First-principles data

When Tl3O(OH) (C2/m) is calculated with r²SCAN+SOC, the spin splitting ΔE_VB is 0.00 meV, the valence-band linear Rashba/Dresselhaus spin-splitting coefficient is 0.00 eV Å, the spin splitting of the conduction band is 0.00 meV and the CB spin-splitting coefficient α is 0.00 eV Å.
When Zr4FePt (P4/mcc) is calculated with DFT-r2SCAN, the density of states at the Fermi level with spin-orbit coupling is 1.23 per eV per atom and the E_coh (SOC) is 5.75 eV per atom.
When monoclinic AlLiP2S6 (C2/c) is calculated with r²SCAN+rVV10, the effective mass of electrons is 0.97 m_0.
We ran DFT-r2SCAN on tetragonal Nb4Si3Ta (I4/mcm) and found that its main component V_zz of the EFG tensor at Ta is -5.70 ×10²¹ V/m², its asymmetry parameter η of the Ta EFG tensor is 0.00, its magnitude of C_Q(Ta) is 437 MHz, its highest pure quadrupole resonance frequency of tantalum is 93.7 MHz, its main component V_zz of the EFG tensor at Nb is -0.80 ×10²¹ V/m² and its asymmetry parameter η of the Nb EFG tensor is 0.11.
When SrRhAs (P213) is calculated with DFT-r2SCAN, the incompressibility is 83 GPa.
We ran r²SCAN+U on orthorhombic AgCr3O9 (C222_1) and found that its bulk resistivity times mean free path along the axis where the product is largest is 199 ×10⁻¹⁶ Ω m² and its charge-current spin polarization P_j is 100 %.
When HfZrCu2Ge4 (P4mm) is calculated with DFT-r2SCAN, the bulk resistivity times mean free path along the axis where the product is largest is 21.3 ×10⁻¹⁶ Ω m².
We ran r²SCAN+rVV10 on monoclinic F8Ge3 (P2_1/c) and found that its average Ge Bader charge is 2.00 e and its average F Bader charge is -0.75 e.
When monoclinic Ag3Ga2Zn6 (C2/m) is calculated with DFT-r2SCAN, the unscreened intraband plasma energy is 6.62 eV, the smallest principal Drude plasma energy ħω_p is 6.01 eV, the lowest plasmon frequency is 11.01 eV, the Q_LSP (−ε′/ε″) at 633 nm is 1.2, the absorptance averaged over the solar spectrum in the opaque limit is 18 % and the visible transmittance T_vis at a film thickness of 10 nm is 14 %.
We ran DFT-r2SCAN on monoclinic O8P2SrTi (C2/c) and found that its effective electron mass in the b direction is 1.5 m_0 and its m_e* at 11° from the (100) plane normal is 38 m_0.
When rhombohedral F6MoY (R-3) is calculated with r²SCAN+U, the electron density-of-states effective mass is 3.6 m_0, the effective density of states for electrons at T = 300 K is 1.7e+20 cm^-3, the energy difference from the first conduction band to the next with the same spin is 0.00 eV, the hole effective mass is 20 m_0, the m_dh* is 30 m_0 and the effective density of states in the valence band at 300 K is 4.1e+21 cm^-3.
When orthorhombic AlB3O7Sr (Cmme) is calculated with DFT-r2SCAN, the K/μ is 1.46, the P-wave velocity V_P is 9.65 km s⁻¹, the sound velocity v_T (shear mode) is 5.78 km s⁻¹, the Debye sound velocity v_D is 6.39 km s⁻¹, the Debye temperature θ_D is 921 K and the minimum lattice thermal conductivity is 2.8 W/mK.
We ran DFT-r2SCAN on trigonal Nb2O6Sr (P-31m) and found that its splitting of the top two valence bands is 0.02 eV.
When cubic CoGaIrZr (F-43m) is calculated with DFT-r2SCAN, the volume-normalised absorption cross-section of a small spherical particle in water over 400–700 nm is 7.9 μm²/μm³ and the volume-normalised absorption cross-section of a small spherical particle in water over 700–1350 nm is 5.7 μm²/μm³.
We ran r²SCAN+rVV10 on monoclinic Br4HoRb (C2/c) and found that its volume is 43.7 Å^3/atom.
When tetragonal AlMg (P4/mmm) is calculated with DFT-r2SCAN, the volume is 18.9 Å^3/atom.
We ran DFT-r2SCAN on hexagonal CuLaPt (P6_3/mmc) and found that its colour parameter L* is 75, its colour parameter a* is -1, its b* coordinate in CIELAB colour space is -2 and its chroma in the CIE L*a*b* colour space is 2.
We ran DFT-HSE06 on monoclinic Ba6Bi2PTe (P2_1/c) and found that its computed bandgap energy is 0.00 eV.
We ran DFT-r2SCAN on monoclinic Ga3Sr3Zn (C2/m) and found that its bulk resistivity times mean free path along the axis where the product is largest is 43.5 ×10⁻¹⁶ Ω m².
We ran DFT-r2SCAN on cubic CoMgRuSi (F-43m) and found that its magnetization M is 0.00 μB/atom.
When trigonal Ag8In3Y (P3m1) is calculated with DFT-r2SCAN, the hyperbolic bandwidth is 0.00 eV and the average interband ε₂ between 800 and 2500 nm is 83.
When cubic Al2CV3 (P4_132) is calculated with DFT-r2SCAN, the interband imaginary permittivity ε″ at 0.5 eV is 47, the interband imaginary permittivity ε″ at 0.75 eV is 38, the interband imaginary permittivity ε″ at 1 eV is 43, the interband imaginary permittivity ε″ at 1.25 eV is 37, the interband imaginary permittivity ε″ at 1.5 eV is 28 and the interband imaginary permittivity ε″ at 2 eV is 19.
We ran r²SCAN+U on PaGeMoO6 (P-31c) and found that its spacing between the uppermost valence band and the next one of like spin is 0.00 eV.
We ran r²SCAN+U shifted to the HSE06 gap on trigonal CdF6SnV (P-31c) and found that its computed onset energy in excess of the band gap E_g is 0.39 eV, its optical absorption edge at 10 μm⁻¹ (direct transitions only) is 5.04 eV, its direct absorption coefficient at 589 nm is 0.00 per μm and its ideal PCE at 0.5 μm absorber thickness (direct transitions only) is 9.3 %.